Computed values

an adlayer of NH on Al-terminated D023-ZrAl3(110), 1.47 nm² cell
functional: RPBE//rev-vdW-DF2
remark: not checked against measurements; the surface itself rearranges
mean reaction energy per adsorbate for forming the adlayer from NH₃(g) and H₂(g), at 12.2 nm⁻²: -0.34 eV
mean reaction energy per adsorbate for forming the adlayer from NH₃(g) and H₂(g), at 14.3 nm⁻²: -0.22 eV

an adlayer of atomic H on Al-terminated Ni2Al3(10-11), 1.21 nm² cell
functional: RPBE//rev-vdW-DF2
remark: not checked against measurements; lies above a mixture of thinner and denser layers in rev-vdW-DF2
average formation energy per adsorbate with respect to H₂ gas, 6.6 adsorbates/nm²: -0.10 eV
average formation energy per adsorbate with respect to H₂ gas, 8.3 adsorbates/nm²: -0.09 eV

an adlayer of OH on Al/Cu-terminated θ-CuAl2(101), 1.41 nm² cell
functional: RPBE//rev-vdW-DF2
remark: not checked against measurements; the surface itself rearranges; at best metastable in rev-vdW-DF2; may be far too high, as forms that rebuild the surface were set aside
mean reaction energy per adsorbate for forming the adlayer from H₂O(g) and H₂(g), at 12.1 nm⁻²: -0.81 eV

atomic oxygen overlayer on the rhodium (100) surface, in-plane cell area 1.16 nm²
functional: RPBE//rev-vdW-DF2
remark: the surface itself rearranges
average formation energy per adsorbate with respect to O₂ gas, 5.2 adsorbates/nm²: -1.62 eV
average formation energy per adsorbate with respect to O₂ gas, 7.7 adsorbates/nm²: -1.56 eV
average formation energy per adsorbate with respect to O₂ gas, 10.3 adsorbates/nm²: -1.36 eV

adlayer of NiCp on Ni/Si-terminated NiSi(010) (axes b < a < c), in-plane cell area 1.73 nm²
functional: r²SCAN+rVV10//rev-vdW-DF2
remark: not checked against measurements
average formation energy per adsorbate at a coverage of 0.6 nm⁻², relative to bulk Ni and gas-phase CH₄ and H₂: 4.38 eV
average formation energy per adsorbate at a coverage of 1.2 nm⁻², relative to bulk Ni and gas-phase CH₄ and H₂: 4.65 eV
average formation energy per adsorbate at a coverage of 1.7 nm⁻², relative to bulk Ni and gas-phase CH₄ and H₂: 4.80 eV
average formation energy per adsorbate at a coverage of 2.3 nm⁻², relative to bulk Ni and gas-phase CH₄ and H₂: 4.87 eV
average formation energy per adsorbate at a coverage of 2.9 nm⁻², relative to bulk Ni and gas-phase CH₄ and H₂: 4.95 eV
average formation energy per adsorbate at a coverage of 3.5 nm⁻², relative to bulk Ni and gas-phase CH₄ and H₂: 5.09 eV

CH on Ir(100), in-plane cell area 1.19 nm²
functional: optB88-vdW//rev-vdW-DF2
mean reaction energy per adsorbate for forming the adlayer from CH₄(g) and H₂(g), at 0.8 nm⁻²: 0.27 eV
mean reaction energy per adsorbate for forming the adlayer from CH₄(g) and H₂(g), at 3.4 nm⁻²: 0.27 eV
mean reaction energy per adsorbate for forming the adlayer from CH₄(g) and H₂(g), at 5.0 nm⁻²: 0.34 eV
mean reaction energy per adsorbate for forming the adlayer from CH₄(g) and H₂(g), at 6.7 nm⁻²: 0.38 eV
mean reaction energy per adsorbate for forming the adlayer from CH₄(g) and H₂(g), at 7.6 nm⁻²: 0.51 eV
mean reaction energy per adsorbate for forming the adlayer from CH₄(g) and H₂(g), at 8.4 nm⁻²: 0.62 eV

adlayer of MoCp on Si-terminated Mo5Si3(110), in-plane cell area 1.68 nm²
functional: r²SCAN+rVV10//rev-vdW-DF2
remark: not checked against measurements; may be too high, as it was run without spin
average formation energy per adsorbate at a coverage of 0.6 nm⁻², relative to bulk Mo and gas-phase CH₄ and H₂: 4.75 eV
average formation energy per adsorbate at a coverage of 1.2 nm⁻², relative to bulk Mo and gas-phase CH₄ and H₂: 4.74 eV
average formation energy per adsorbate at a coverage of 1.8 nm⁻², relative to bulk Mo and gas-phase CH₄ and H₂: 4.81 eV
average formation energy per adsorbate at a coverage of 2.4 nm⁻², relative to bulk Mo and gas-phase CH₄ and H₂: 4.83 eV
average formation energy per adsorbate at a coverage of 3.0 nm⁻², relative to bulk Mo and gas-phase CH₄ and H₂: 4.96 eV
average formation energy per adsorbate at a coverage of 3.6 nm⁻², relative to bulk Mo and gas-phase CH₄ and H₂: 5.30 eV

P/RuAl(110) adlayer system with atomic P on the mixed Al/Ru termination, in-plane cell area 1.01 nm²
functional: rev-vdW-DF2
remark: not checked against measurements
mean reaction energy per adsorbate for forming the adlayer from PH₃(g) and H₂(g), at 13.8 nm⁻²: -1.13 eV
mean reaction energy per adsorbate for forming the adlayer from PH₃(g) and H₂(g), at 15.8 nm⁻²: -0.93 eV

adlayer of NH on Al/Cu-terminated η2-CuAl(001) (axes b < c < a), in-plane cell area 1.23 nm²
functional: RPBE//rev-vdW-DF2
remark: not checked against measurements; the surface itself rearranges; may be far too high, as forms that rebuild the surface were set aside
mean reaction energy per adsorbate for forming the adlayer from NH₃(g) and H₂(g), at 10.6 nm⁻²: -0.13 eV

adsorbed layer of O atoms on Al-terminated NiAl(100), in-plane cell area 1.0 nm²
functional: RPBE//rev-vdW-DF2
remark: not checked against measurements; the surface itself rearranges
average formation energy per adsorbate with respect to O₂ gas, 12.1 adsorbates/nm²: -3.98 eV

EtCp/CoSi₂(110) (Co/Si-terminated), in-plane cell area 1.21 nm²
functional: optB88-vdW//rev-vdW-DF2
remark: not checked against measurements; lies above a mixture of thinner and denser layers in rev-vdW-DF2
mean reaction energy per adsorbate for forming the adlayer from CH₄(g) and H₂(g), at 4.1 nm⁻²: 6.62 eV

adlayer of TiCp on Si/Ti-terminated Ti5Si3(0001), in-plane cell area 1.44 nm²
functional: optB88-vdW//rev-vdW-DF2
remark: not checked against measurements; the program warned about an electronic state
average formation energy per adsorbate at a coverage of 0.7 nm⁻², relative to bulk Ti and gas-phase CH₄ and H₂: 3.20 eV
average formation energy per adsorbate at a coverage of 1.4 nm⁻², relative to bulk Ti and gas-phase CH₄ and H₂: 3.23 eV
average formation energy per adsorbate at a coverage of 2.8 nm⁻², relative to bulk Ti and gas-phase CH₄ and H₂: 3.29 eV